First-principles data

formula	space group	case	theory	remark	result
Ba2SrWO6	R-3	-	HSE06 hybrid DFT	-	computed direct band gap 4.51 eV; theoretical density 6.76 g/cm^3; energy relative to competing phases -36 meV/atom
CeSiO$_4$	I4$_1$/amd	neutral Si vacancy (V$_{\mathrm{Si}}$)	r2SCAN meta-GGA	-	vacancy-induced change in total magnetic moment 2 μB
KGdC$_2$O$_6$	P3m1	(10$\bar{1}$3) facet	r2SCAN meta-GGA	perhaps lowered by a distortion	surface energy per unit area 0.27 J/m2
LaCuSn	P63/mmc	-	r2SCAN meta-GGA	-	shear modulus G 43 GPa; Young's modulus 108 GPa
niobium molybdenum oxide (Nb$_2$MoO$_6$)	P$\bar{3}$1m	-	r²SCAN+rVV10	-	E$_f$ -2.52 eV atom⁻¹
cesium silver tantalum sulfide (Cs$_2$AgTaS$_4$)	Fddd	-	DD-r²SCANH with spin-orbit coupling	-	computed E$_g$ 4.58 eV
HgCd2SeS2	Imm2	(132) surface	r²SCAN+rVV10	-	surface energy per unit area 0.47 J/m2
nickel platinum oxide (NiPtO$_2$)	R$\bar{3}$m	(01$\bar{1}$2) facet	r2SCAN meta-GGA	-	work function 5.22 eV
Ti$_3$Pd$_7$ intermetallic	C2/m	(10$\bar{1}$) facet	r2SCAN meta-GGA	-	work function 3.96 eV
neodymium telluride (Nd$_3$Te$_2$)	Pnma	(100) facet	r2SCAN meta-GGA	-	work function 3.24 eV
MgTiMoP$_3$O$_{12}$	R3c	-	r²SCAN+U	-	E$_f$ -2.67 eV atom⁻¹
hafnium titanium nitride (HfTi$_4$N$_4$)	I4/m	(001) facet	r2SCAN meta-GGA	-	work function 2.80 eV
barium platinum antimonide (BaPt$_2$Sb$_2$)	C2/m	-	r2SCAN meta-GGA	-	mean energy for a set of vacant lattice sites 0.52 eV
magnesium palladium silicide (MgPd$_2$Si)	Cmcm	(130) facet, sites: 1	RPA, on RPBE's structures	-	E$_{ads}$(H) from the RPA -0.23 eV; E$_{ads}$(S) from the RPA -1.29 eV; hydrogen adsorption energy minus sulfur adsorption energy within the random-phase approximation (RPA) 1.07 eV
barium neodymium selenide (BaNd$_4$Se$_6$)	Cmcm	-	r²SCAN+rVV10	4f moments left out	magnetization M 0.00 μB per atom
GaLiGe$_2$Se$_6$	Cc	-	r2SCAN meta-GGA	-	E$_f$ -0.60 eV atom⁻¹